First-principles data

[r²SCAN+rVV10] Pd_4 on clean β-Si₃N₄(0001), lowest-energy 3D or upright configuration (remark: the surface is metastable, as it has a lower form): shortest Pd-Pd distance in the cluster = 2.53 Å, d_min(N_surf) = 2.04 Å, Q_Bader of the cluster = -0.06 e, cluster net spin magnetic moment from Hirshfeld analysis = 1.5 Bohr magnetons, adhesion energy of the cluster to the support, without cluster relaxation energy (positive = attractive) = 6.85 eV
[rev-vdW-DF2] H/Si(001)-(2×1) (fully covered apart from the reacting sites), band of the rock of SiH3 bonded to Ge (2 modes per cell) at the reacting site after the step SiH3CH3(g) → SiH3* + CH3* (at the two atoms of one dimer (bare Si and bare Ge)), simulation cell of 2.4 nm² (remark: not checked against measurements; the product may have lower forms): IR intensity per cell from the dynamic dipole normal to the surface = 0.7 km/mol
[HSE06] 4H-SiC, Rhᵢ, 4H polytype, charge +1, spin 1, about C3v symmetry, nucleus: Si with 4 C at 1.85 to 1.88 Å, 4.0 Å from the atom with the most spin, mean of 3 alike (remark: the ground state is unsure): net spin within the atom's Voronoi cell = 0.030 electrons, atomic s spin population ρ_s (PAW sphere) = 0.007 electrons, p-orbital spin population in the atom's PAW sphere = 0.019 electrons, d-orbital spin population in the atom's PAW sphere = 0.001 electrons
[rev-vdW-DF2] a-SiO₂ terminated by OH at an areal density of 4.1 nm⁻², band of the antisymmetric deformation of CH3 bonded to C (mixed with the scissor of CH2 bonded to C and N; 3 modes per cell) at the reacting site after the step (O)2Hf(NEtMe)2* + H2O → (O)2Hf(NEtMe)(OH)* + HNEtMe (earlier: Hf(NEtMe)4 binds at O-H and loses NEtMe as HNEtMe, then the grafted group loses NEtMe as HNEtMe to another O-H), simulation cell of 1.5 nm² (remark: not checked against measurements; one small patch, and a learned potential made the glass; the product may have lower forms): IR intensity per cell from the dynamic dipole normal to the surface = 4.0 km/mol
[HSE06 on r²SCAN geometries] In_i in amorphous Al₂O₃, q = +2, midgap Fermi level, mean over the most stable site in each supercell (remark: not checked against measurements; a learned potential made the glass): E_sol vs. isolated In atom = -0.32 eV
[binary-encounter-Bethe (BEB) theory on G0W0 levels//ωB97X-D3(BJ)] gaseous GeMeI2, name: diiodo(methyl)germanium (remark: not checked against measurements): total ionization cross section at an incident electron energy of 10 eV = 0.407 Å², total ionization cross section at an incident electron energy of 12 eV = 2.34 Å², total ionization cross section at an incident electron energy of 15 eV = 5.64 Å², total ionization cross section at an incident electron energy of 20 eV = 10.2 Å², total ionization cross section at an incident electron energy of 30 eV = 15.5 Å², total ionization cross section at an incident electron energy of 50 eV = 18.3 Å²
[LAK on r²SCAN geometries] amorphous In-Ga-Zn oxide (In:Ga:Zn = 1:2:1), O atom (of a hydroxyl; neighbours In at 2.17 Å (which has 6 O), In at 2.21 Å (6 O), In at 2.63 Å (5 O); H at 0.972 Å; 0.97 Å from the defect) at an O vacancy with two H 2.2 and 4.7 Å away (charge +2; as one H on metal and a hydroxyl; the missing O was bonded to 2 In, 1 Ga and 1 Zn; the metals nearest to the vacant site are Zn at 2.0 Å, Ga at 2.1 Å, In at 2.5 Å, In at 2.9 Å and Ga at 3.2 Å) (remark: such values missed their lab check; a learned potential made the glass): ¹⁷O quadrupole coupling C_Q (eQV_zz/h) = -6.36 MHz, EFG asymmetry parameter η = 0.21
[HSE06] MgZnSe2 in P-4m2, Hf on Mg's site, an ordered alloy: FWHM at room temperature of the luminescence from hole capture by a centre of charge +1 = 0.33 eV
[PBEsol on HSE06 geometries] HfZrO4 in Pc, Al on Hf's site next to Al on Zr's site, polar orthorhombic phase, Hf and Zr in alternate (001) planes, charge -1, spin 1/2, about C1 symmetry, nucleus: O with 1 Al at 1.95 Å, 1 Hf at 2.04 Å and 1 Zr at 2.17 Å, 2.46 Å from the atom with the most spin (remark: this charge is never the stable one): ¹⁷O isotropic hyperfine coupling constant = -15.6 MHz, electron–nuclear dipolar coupling constant T for ¹⁷O (A∥ = A_iso + 2T) = -26.7 MHz, e²qQ/h for ¹⁷O = -1.75 MHz, net spin within the atom's Voronoi cell = 0.170 electrons
[r²SCAN+rVV10] anatase TiO2 with 4 V for Ti and 1 Ti vacancy in 12 formula units, lowest arrangement found, stress-free, space group P1, the ideal anatase cell's axes a ≤ b (remark: not checked against measurements; includes local shifts around the defects): average a-axis polar displacement of titanium atoms = 0.009 Å, average Ti polar off-centering along b = 0.006 Å, c component of the average Ti polar displacement = 0.011 Å
[detailed balance with unit sticking on optB88-vdW//rev-vdW-DF2] Al(N(CH3)2)2Cl adsorbed on Al/Cu-terminated η2-CuAl(001) (axes b < c < a) (remark: the same calculation in rev-vdW-DF2 missed its lab check on binding energies): base-10 logarithm of the desorption rate constant in s⁻¹ at 200 °C = -15.2, base-10 logarithm of the desorption rate constant in s⁻¹ at 300 °C = -9.1, base-10 logarithm of the desorption rate constant in s⁻¹ at 400 °C = -4.8
[PBEsol] Si₀.₅Ge₀.₅(100) with every dimer's Si capped by OH and its Ge by H, the OH groups on alternate sides of the row, band of the skeletal bend at Si bonded to three C and O (mixed with the motion of the slab's own bonds; one mode per cell) at the reacting site after the step O-H* + SiMe3(NMe2) → O-SiMe3* + HNMe2, simulation cell of 1.2 nm² (remark: one random arrangement of the alloy; the product may have lower forms): harmonic wavenumber = 293 cm⁻¹